Computed values

r²SCAN+U run on BaSr2CrO5 (I4/mcm) (remark: without LO-TO splitting) finished: highest optical phonon frequency at Γ = 780 1/cm
r²SCAN+rVV10 run on NiPdS4 (C2/c) (remark: without LO-TO splitting) finished: highest optical phonon frequency at Γ = 486 1/cm
r²SCAN+U run on Sr2LaWO6 (C2/m) (remark: without LO-TO splitting) finished: highest optical phonon frequency at Γ = 768 1/cm
r2SCAN meta-GGA run on SrBiO2Cl (Cmcm) (remark: without LO-TO splitting) finished: highest optical phonon frequency at Γ = 574 1/cm